Simulation summary

* pyrite-type titania: GW (G0W0@PBE) calculated VBM–CBM gap 2.51 eV [expt.: TiO2 (TiO2(B)): band gap 3.0 eV (n-type)]
* Br₆K₂ScTl [Fm3̄m], at 8 GPa: DFT-PBE effective mass of electrons 0.84 mₑ